Simulation summary

| Compound | Space group | System | Theory | Remark | Result |
|---|---|---|---|---|---|
| Sr4PtPd | C2/m | in the Ba4PtPd lattice | r2SCAN meta-GGA | without LO-TO splitting | highest phonon wavenumber at q = 0 (without LO–TO splitting) 112 1/cm |
| AlGa3Se6 | Cm | - | DFT-LDA | doubtful | electron band mass 0.37 m_e |
| MoRu4Co | R3 | - | BEEF-vdW | - | formation energy 0.0 eV per atom |
| La2In2O2Se3S | Pmc2_1 | - | r2SCAN meta-GGA | without LO-TO splitting | highest phonon wavenumber at q = 0 (without LO–TO splitting) 553 1/cm |
| GePb2Te3 | P-3m1 | pressure: 6 GPa | DFT (PBEsol) | - | lowest Γ-point phonon frequency excluding acoustic modes (imaginary reported as negative) 61.66 1/cm |
| RuPdNi2Ge2 | P4mm | - | MACE-MPA-0 (machine-learned potential) | - | Hill-averaged shear modulus GH 45.97 GPa; Hill-averaged Young's modulus 126.4 GPa; elastic stiffness coefficient c11 200.1 GPa; elastic stiffness coefficient c12 175.1 GPa; elastic stiffness coefficient c13 123.8 GPa; elastic stiffness coefficient c33 269.6 GPa |
| Ag2HgSiS4 | I-42m | - | r2SCAN meta-GGA | - | formation energy -0.4 eV per atom |
| Ca2AuMg | P4/mmm | - | rev-vdW-DF2 | - | density of states within about 0.2 eV of the Fermi energy 0.764 states/eV per atom; mean Fermi velocity ⟨vF⟩ 5.270 10⁵ m/s |
| NbAuAg | Cmme | - | rMS-RPBEl | doubtful: it includes the strain energy of another functional's geometry | formation energy -0.1 eV per atom |
| HgCdSe2 | R3m | - | r2SCAN meta-GGA | without LO-TO splitting | highest phonon wavenumber at q = 0 (without LO–TO splitting) 186 1/cm |
| HfMoS4 | Pm | - | HSE06+D3(BJ) | without LO-TO splitting | highest phonon wavenumber at q = 0 (without LO–TO splitting) 420 1/cm |
| D03 Ta3W | Fm-3m | - | SOGGA | - | density of states within about 0.2 eV of the Fermi energy 1.002 states/eV per atom; mean Fermi velocity ⟨vF⟩ 6.454 10⁵ m/s |
| BaCa4O5 | C2/m | - | PET-OMAD-S (machine-learned potential) | - | average volume per atom 15 Å³ per atom |
| NiFe2ZnN | P4/mmm | - | MACE-MPA-0 (machine-learned potential) | - | formation energy -0.2 eV per atom |
| BaMg2Ag2 | I4/mmm | - | HSE12s | - | B0 33 GPa |
| LuCoC2 | Amm2 | - | SCAN+rVV10 | - | average volume per atom 11 Å³ per atom |